First-principles data

[HSE06 hybrid DFT] SrLaAgS2Se (Cmcm, No. 63): enthalpy of formation = -1.78 eV per atom
[DFT (PBEsol)] SnZnSSe (P2/m, No. 10): enthalpy of formation = -0.42 eV per atom
[DFT-LDA] ScPtCuGa (F-43m, No. 216): enthalpy of formation = -0.73 eV per atom
[GAM] Al8GaSi (P1, No. 1): enthalpy of formation = -0.03 eV per atom
[rMS-RPBEl] YCr4Cu3O12 (Im-3, No. 204) (remark: doubtful: it includes the strain energy of another functional's geometry): enthalpy of formation = -1.61 eV per atom
[SevenNet-l3i5 (machine-learned potential)] BaBiSe2F (P4/nmm, No. 129): enthalpy of formation = -1.77 eV per atom
[BEEF-vdW] Ti3Mo3CN2 (P31m, No. 157) (remark: doubtful: it includes the strain energy of another functional's geometry): enthalpy of formation = -0.70 eV per atom
[RPA@r2SCAN] NiRhAl2 (Imm2): enthalpy of formation = -0.60 eV per atom
[DFT-LDA] Ta3Nb4 (R3m, No. 160) (remark: doubtful: it includes the strain energy of another functional's geometry): enthalpy of formation = 0.02 eV per atom
[r2SCAN+D3(BJ)] C10H6Al2F4N4 (C2/m, No. 12): enthalpy of formation = -0.63 eV per atom
[r2SCAN meta-GGA] Ca2TaO4 (I4/mmm, No. 139): enthalpy of formation = -3.05 eV per atom
[PET-OMat-S (machine-learned potential)] NbRuSi (Pnma): enthalpy of formation = -0.67 eV per atom
[DFT (PBEsol)] Mn2PtIn3 (P4/mmm, No. 123): enthalpy of formation = 0.03 eV per atom
[HSE06 hybrid DFT] V3PtN (Pm-3m): enthalpy of formation = -0.87 eV per atom
[SevenNet-l3i5 (machine-learned potential)] LaO2 (Fm-3m, No. 225): enthalpy of formation = -2.70 eV per atom
[optB88-vdW] Cr3W2 (C2/m, No. 12) (remark: doubtful: it includes the strain energy of another functional's geometry): enthalpy of formation = 0.09 eV per atom
[r2SCAN meta-GGA] In4Ga2Sb3As3 (P-4m2): enthalpy of formation = -0.28 eV per atom
[DFT (PBEsol)] Sc2Cu2S5 (P42/m, No. 84): enthalpy of formation = -0.97 eV per atom
[HSE06 hybrid DFT] SrCuSb (P63/mmc, No. 194): enthalpy of formation = -0.86 eV per atom
[DFT (PBEsol)] InGeP (P63mc, No. 186): enthalpy of formation = 0.03 eV per atom
[DFT (PBEsol)] V2NbIr3 (P4/mmm, No. 123): enthalpy of formation = -0.51 eV per atom
[DFT (PBEsol)] Na2HgSiSe3Te (Cm, No. 8): enthalpy of formation = -0.57 eV per atom
[r2SCAN meta-GGA] FeCo4Sn5 (P4/mmm, No. 123) (remark: doubtful: it includes the strain energy of another functional's geometry): enthalpy of formation = 0.31 eV per atom
[vdW-DF-cx] NbHgI4 (C2/m, No. 12) (remark: doubtful: it relaxed to a cell whose proportions differ from the given one's by over 8%): enthalpy of formation = -0.75 eV per atom